DFT results

crystal; symmetry; case; theory; remark; result
tetragonal Al2Rh4FeMn; #123; -; DFT (PBEsol); -; "average DOS within approximately ±0.4 eV of the Fermi level 0.535 states/eV per atom; spin polarization ratio near the Fermi energy -21.14 %; maximum site-projected spin moment 3.628 μ_B"
orthorhombic Ti4La3O12; #38; -; hybrid DFT (HSE06); -; average DOS within approximately ±0.4 eV of the Fermi level 0.204 states/eV per atom
cubic Pd16Se7; #217; Pt atom occupying a Pd lattice site (Pt_{Pd}) (6-fold site), 1 out of 32; DFT (PBEsol); -; average DOS within approximately ±0.4 eV of the Fermi level 0.575 states/eV per atom
cubic AlPt3; #221; Na atom occupying an Al lattice site (Na_{Al}), 1 out of 8; AM05; -; average DOS within approximately ±0.4 eV of the Fermi level 0.647 states/eV per atom
B2 GaCo; -; Au atom occupying a Co lattice site (Au_{Co}), 1 out of 16; r2SCAN+rVV10; -; "average DOS within approximately ±0.4 eV of the Fermi level 0.451 states/eV per atom; spin polarization ratio near the Fermi energy 10.39 %; total spin moment m_s of the cell 8.954 μ_B; maximum site-projected spin moment 0.848 μ_B"
tetragonal Pt3Sc2Ca; #123; -; BEEF-vdW; -; average DOS within approximately ±0.4 eV of the Fermi level 0.535 states/eV per atom
hexagonal ZrHfCS; #187; -; vdW-DF-cx; -; average DOS within approximately ±0.4 eV of the Fermi level 0.217 states/eV per atom
orthorhombic ScSe; #63; -; DFT (r2SCAN); -; average DOS within approximately ±0.4 eV of the Fermi level 0.502 states/eV per atom
Nb2AlC MAX phase; P63/mmc; Ag substituting for Al, 12.5% Ag; r2SCAN+SOC; -; average DOS within approximately ±0.4 eV of the Fermi level 0.393 states/eV per atom
cubic Ni4HfMg; #216; neutral Hf-on-Mg antisite (Hf_{Mg}), 24-site supercell; DFT (PBEsol); -; average DOS within approximately ±0.4 eV of the Fermi level 0.760 states/eV per atom
trigonal MnZr6S2; #157; -; DFT (r2SCAN); -; "average DOS within approximately ±0.4 eV of the Fermi level 0.678 states/eV per atom; spin polarization ratio near the Fermi energy -4.36 %; maximum site-projected spin moment 1.880 μ_B"
monoclinic Ni2Pt3Fe7; #10; neutral missing Fe atom (v_{Fe}) (site 2 of 5), 24-site supercell; HISS; doubtful: the cells may be in different spin or electronic states, so their differences needn't come from the stated change; "average DOS within approximately ±0.4 eV of the Fermi level 0.269 states/eV per atom; spin polarization ratio near the Fermi energy -42.10 %; total spin moment m_s of the cell 46.82 μ_B; maximum site-projected spin moment 3.493 μ_B"
orthorhombic AlNi2; #62; -; r2SCAN+rVV10; -; average DOS within approximately ±0.4 eV of the Fermi level 0.600 states/eV per atom
monoclinic In3AsSb2; #12; Te atom occupying a Sb lattice site (Te_{Sb}) (next to 5 In and 1 Sb), 1 out of 8; vdW-DF-cx; -; average DOS within approximately ±0.4 eV of the Fermi level 0.406 states/eV per atom
CaNiGe; P4/nmm; In substituting for Ge, 1 in 8; DFT (r2SCAN); -; average DOS within approximately ±0.4 eV of the Fermi level 0.652 states/eV per atom
monoclinic Y8P3S4; #12; neutral H interstitial (H_{i}), 30-site supercell; r2SCAN+SOC; -; average DOS within approximately ±0.4 eV of the Fermi level 0.345 states/eV per atom
orthorhombic Nb2C; #60; Ta atom occupying a Nb lattice site (Ta_{Nb}), 1 out of 16; HISS; -; average DOS within approximately ±0.4 eV of the Fermi level 0.293 states/eV per atom
trigonal RhZrAs; #157; neutral Rh-on-Zr antisite (Rh_{Zr}), 27-site supercell; hybrid DFT (HSE06); -; average DOS within approximately ±0.4 eV of the Fermi level 0.383 states/eV per atom
orthorhombic Rh5Mo3; #38; Ta atom occupying a Mo lattice site (Ta_{Mo}) (site 3 of 3), 1 out of 12; vdW-DF2; -; average DOS within approximately ±0.4 eV of the Fermi level 0.833 states/eV per atom
hexagonal Zr4C2SbS; #187; neutral missing S atom (v_{S}), 32-site supercell; HISS; -; average DOS within approximately ±0.4 eV of the Fermi level 0.316 states/eV per atom
Y2BiO2; I4/mmm; N substituting for O, 1 in 10; DFT (PBEsol); doubtful; average DOS within approximately ±0.4 eV of the Fermi level 0.144 states/eV per atom
ReWCr10; P-1; -; DFT (r2SCAN); -; "average DOS within approximately ±0.4 eV of the Fermi level 0.758 states/eV per atom; shear modulus (VRH average) 142.0 GPa; modulus of elasticity (Hill average) 365.9 GPa; ΔH_mix relative to WCr5 (C2/m) and ReCr5 (C2/m) -1.685 meV atom⁻¹; Poisson's ratio (Hill) 0.289; longitudinal wave velocity of the polycrystalline aggregate 6.845 km/s"
orthorhombic Ag2MgTeSe4; #74; -; DFT-LDA; -; average DOS within approximately ±0.4 eV of the Fermi level 0.358 states/eV per atom
1T-VSe2; -; -; DFT-LDA; -; "average DOS within approximately ±0.4 eV of the Fermi level 0.724 states/eV per atom; spin polarization ratio near the Fermi energy 18.08 %; maximum site-projected spin moment 0.816 μ_B"